Computed values

Crystal, Space group, Case, Theory, Remark, Result
Rh3S8, R-3, -, PBEsol+DMFT, -, largest lasting magnetic moment of any d shell in the paramagnetic regime 0.125 Bohr magnetons; maximum instantaneous local moment of a d shell 1.209 Bohr magnetons; quasi-particle mass in units of the bare band mass 1.151
(110)-oriented SnWV surface, I4/mmm, 6.7 Å thick layer, PBEsol+DMFT, -, largest lasting magnetic moment of any d shell in the paramagnetic regime 0.975 Bohr magnetons; maximum instantaneous local moment of a d shell 2.119 Bohr magnetons; quasi-particle mass in units of the bare band mass 1.688
Ga2CrAlO6, R3, -, PBEsol+DMFT, -, largest lasting magnetic moment of any d shell in the paramagnetic regime 2.936 Bohr magnetons; maximum instantaneous local moment of a d shell 3.066 Bohr magnetons
(11-20)-oriented Al4AgCo2 surface, R-3m, 5.6 Å thick layer, PBEsol+DMFT, -, largest lasting magnetic moment of any d shell in the paramagnetic regime 0.710 Bohr magnetons; maximum instantaneous local moment of a d shell 1.476 Bohr magnetons; quasi-particle mass in units of the bare band mass 1.887
Fe4Ti3P4, Immm, "vanadium on the titanium site (6-fold site), 1/9 substitution", PBEsol+DMFT, -, largest lasting magnetic moment of any d shell in the paramagnetic regime 0.772 Bohr magnetons; maximum instantaneous local moment of a d shell 2.048 Bohr magnetons
Ir3Rh15Al16Ga2, C2/m, far pair, PBEsol+DMFT, -, largest lasting magnetic moment of any d shell in the paramagnetic regime 0.051 Bohr magnetons; maximum instantaneous local moment of a d shell 1.132 Bohr magnetons
fergusonite lutetium tantalate, C2/c, "Mn_Lu, 1/4 substitution", PBEsol+DMFT, -, largest lasting magnetic moment of any d shell in the paramagnetic regime 3.923 Bohr magnetons; maximum instantaneous local moment of a d shell 3.998 Bohr magnetons
Co3PtSi2, Pmc21, -, PBEsol+DMFT, -, largest lasting magnetic moment of any d shell in the paramagnetic regime 0.358 Bohr magnetons; maximum instantaneous local moment of a d shell 1.419 Bohr magnetons; quasi-particle mass in units of the bare band mass 1.561
CrPt5, -, "(010) film, about 12 Å thick", PBEsol+DMFT, -, largest lasting magnetic moment of any d shell in the paramagnetic regime 3.120 Bohr magnetons; maximum instantaneous local moment of a d shell 3.449 Bohr magnetons
ordered VSnS0.5Se3.5, Cm, -, PBEsol+DMFT, -, largest lasting magnetic moment of any d shell in the paramagnetic regime 0.964 Bohr magnetons; maximum instantaneous local moment of a d shell 1.998 Bohr magnetons
Al9CuAgTi, P4mm, -, PBEsol+DMFT, -, largest lasting magnetic moment of any d shell in the paramagnetic regime 0.140 Bohr magnetons; maximum instantaneous local moment of a d shell 1.675 Bohr magnetons
D019 SnFe3, -, "Mg_Fe, 1/18 substitution", PBEsol+DMFT, -, largest lasting magnetic moment of any d shell in the paramagnetic regime 1.973 Bohr magnetons; maximum instantaneous local moment of a d shell 2.419 Bohr magnetons
TiHf2C2N, P3m1, -, PBEsol+DMFT, -, largest lasting magnetic moment of any d shell in the paramagnetic regime 0.074 Bohr magnetons; maximum instantaneous local moment of a d shell 1.470 Bohr magnetons
HfCu2Sr2Se5, C2/m, "Co_Cu, 25% Co-doped", PBEsol+DMFT, -, largest lasting magnetic moment of any d shell in the paramagnetic regime 1.898 Bohr magnetons; maximum instantaneous local moment of a d shell 1.991 Bohr magnetons
ZnAgCr4S8, I-4m2, "neutral Cr_S (next to 3 Cr and 1 Zn), calculated in a cell of 28 atoms", PBEsol+DMFT, -, largest lasting magnetic moment of any d shell in the paramagnetic regime 4.302 Bohr magnetons; maximum instantaneous local moment of a d shell 4.390 Bohr magnetons
RuLaBa2O6, P-1, -, PBEsol+DMFT, not the ground state, largest lasting magnetic moment of any d shell in the paramagnetic regime 2.406 Bohr magnetons; maximum instantaneous local moment of a d shell 2.716 Bohr magnetons
Al3Fe5, Im-3m, "Si_Al, 1/12 substitution", PBEsol+DMFT, -, largest lasting magnetic moment of any d shell in the paramagnetic regime 2.115 Bohr magnetons; maximum instantaneous local moment of a d shell 2.471 Bohr magnetons
MgCuS2, P3m1, "(11-20) surface, 5.7 Å film", PBEsol+DMFT, -, largest lasting magnetic moment of any d shell in the paramagnetic regime 0.069 Bohr magnetons; maximum instantaneous local moment of a d shell 0.590 Bohr magnetons; quasi-particle mass in units of the bare band mass 1.046
GaFe5Ti4, P4/mmm, -, PBEsol+DMFT, -, largest lasting magnetic moment of any d shell in the paramagnetic regime 0.247 Bohr magnetons; maximum instantaneous local moment of a d shell 1.711 Bohr magnetons; quasi-particle mass in units of the bare band mass 1.313
PbTi8O9, R3m, distant pair, PBEsol+DMFT, -, largest lasting magnetic moment of any d shell in the paramagnetic regime 0.127 Bohr magnetons; maximum instantaneous local moment of a d shell 1.500 Bohr magnetons
CoAgCu6, P4/mmm, "neutral Co-on-Ag antisite, 32-atom cell", PBEsol+DMFT, -, largest lasting magnetic moment of any d shell in the paramagnetic regime 1.442 Bohr magnetons; maximum instantaneous local moment of a d shell 1.759 Bohr magnetons
Hf3TiBi2P2, P3m1, -, PBEsol+DMFT, -, largest lasting magnetic moment of any d shell in the paramagnetic regime 0.062 Bohr magnetons; maximum instantaneous local moment of a d shell 1.654 Bohr magnetons
RuTl2Cl2Br4, C2/m, -, PBEsol+DMFT, -, largest lasting magnetic moment of any d shell in the paramagnetic regime 1.711 Bohr magnetons; maximum instantaneous local moment of a d shell 2.113 Bohr magnetons
CoSc, Pm-3m, "W_Sc, 1/16 substitution", PBEsol+DMFT, -, largest lasting magnetic moment of any d shell in the paramagnetic regime 0.263 Bohr magnetons; maximum instantaneous local moment of a d shell 1.397 Bohr magnetons
ZrMo2VS8, Imm2, -, PBEsol+DMFT, -, largest lasting magnetic moment of any d shell in the paramagnetic regime 0.769 Bohr magnetons; maximum instantaneous local moment of a d shell 1.872 Bohr magnetons
ordered Hf0.5Ti0.5NbO4, C2, "neutral Vac_O (next to 1 Hf and 2 Nb), calculated in a cell of 36 atoms", PBEsol+DMFT, -, largest lasting magnetic moment of any d shell in the paramagnetic regime 0.942 Bohr magnetons; maximum instantaneous local moment of a d shell 1.487 Bohr magnetons
tavorite-type NiLiSO4F, -, -, PBEsol+DMFT, -, largest lasting magnetic moment of any d shell in the paramagnetic regime 1.899 Bohr magnetons; maximum instantaneous local moment of a d shell 1.926 Bohr magnetons
CaLaCo4, F-43m, "Ta substituting for Ca, 1 in 4", PBEsol+DMFT, -, largest lasting magnetic moment of any d shell in the paramagnetic regime 0.440 Bohr magnetons; maximum instantaneous local moment of a d shell 1.492 Bohr magnetons
Ti3Pb2O8, P-1, "Sb_Pb, 1/4 substitution", PBEsol+DMFT, -, largest lasting magnetic moment of any d shell in the paramagnetic regime 0.821 Bohr magnetons; maximum instantaneous local moment of a d shell 1.368 Bohr magnetons
ordered NbW0.5Mo0.5Se4, P3m1, -, PBEsol+DMFT, -, largest lasting magnetic moment of any d shell in the paramagnetic regime 0.263 Bohr magnetons; maximum instantaneous local moment of a d shell 1.768 Bohr magnetons
AlMn5Ta4, P4/mmm, -, PBEsol+DMFT, -, largest lasting magnetic moment of any d shell in the paramagnetic regime 0.904 Bohr magnetons; maximum instantaneous local moment of a d shell 2.086 Bohr magnetons
Ta2FeB2, P4/mbm, "P substituting for B, 1 in 12", PBEsol+DMFT, -, largest lasting magnetic moment of any d shell in the paramagnetic regime 1.625 Bohr magnetons; maximum instantaneous local moment of a d shell 2.167 Bohr magnetons